formula; space group; case; method; electron affinity [eV]
beta-Ge3N4; P63/m; (0001) surface, 4.7 Å film; GGA-PBEsol; 5.67